Calculated properties

Ca$_2$LaZn$_3$ [P4/mmm, #123], (101) face, 10.3 Å film by BEEF-vdW (remark: doubtful: it includes the strain energy of another functional's geometry) -> γ$_{surf}$ 0.91 J m⁻²
AuC$_2$Na [P4/mmm, #123], (110) face, 5.3 Å film by r2SCAN+D3(BJ) -> valence band maximum below the vacuum level 5.66 eV
Al2BP2As [P3m1], Pb substituting for Al (site 4 of 4), 1 in 16 by r2SCAN meta-GGA -> energy of substitution 3.14 eV
SrHfO3 [Pnma], In substituting for Hf, 1 in 8 by PET-OMat-S (machine-learned potential) -> energy of substitution 7.03 eV
W2Ru4IrPt [Amm2, No. 38] by r2SCAN+SOC -> DOS within ~0.4 eV of E$_F$ 0.532 states/eV per atom, mixing energy relative to WRu$_2$Ir and WRu$_2$Pt in the Cmcm structure -4.039 meV/atom
Ga$_3$InS$_2$Se$_2$ [P-3m1, #164], Al-on-Ga substitution (AlGa) (next to 1 Ga and 3 Se), 1 in 18 by HSE06+D3(BJ) -> energy of substitution -0.26 eV
Rb2KTlI4 [P2/m], neutral K-on-Rb antisite (site 1 of 2), 32-atom cell by HSE06 hybrid DFT -> calculated widest band gap in the vicinity of the Fermi level 4.248 eV, calculated occupied-unoccupied gap 4.248 eV
MoIr3 [P63/mmc] by rVV10 -> DOS within ~0.4 eV of E$_F$ 0.642 states/eV per atom
InMg$_2$Rh$_3$ [Cmmm, #65] by HSE06 hybrid DFT -> calculated E$_g$ 0.00 eV
Sr2Pt4Ga3Sn [P-4m2], Ge substituting for Sn, 1 in 4 by HSEsol -> DOS within ~0.4 eV of E$_F$ 0.404 states/eV per atom
AuPdTi$_6$ [Pm-3, #200] by DFT (PBEsol) -> DOS within ~0.4 eV of E$_F$ 1.201 states/eV per atom
In2Ga8P5Sb5 [Cm], neutral P-on-In antisite (next to 2 P and 2 Sb), 40-atom cell by r2SCAN meta-GGA -> average outward movement of the atoms coordinating the defect site -0.085 Å, maximum host-atom displacement 0.265 Å
Au$_3$Ca$_2$Ga$_4$In [P-4m2, #115], Al-on-In substitution (AlIn), 1 in 4 by HSE06 hybrid DFT -> energy of substitution -0.21 eV
Ca2ZnNSb [P4/mmm] by sX-LDA -> DOS within ~0.4 eV of E$_F$ 0.087 states/eV per atom
PbSnTe2 [P4/mmm] by MS1 -> cell volume per atom 32.8 A^3/atom
GeHf$_2$O$_8$Si [I-4m2, #119] by HSE06 hybrid DFT -> Voigt–Reuss–Hill shear modulus 106.8 GPa, E$_{VRH}$ 278.0 GPa, elastic constant C$_{11}$ 424.8 GPa, elastic constant C$_{12}$ 81.32 GPa, elastic constant C$_{13}$ 154.2 GPa, elastic constant C$_{33}$ 493.4 GPa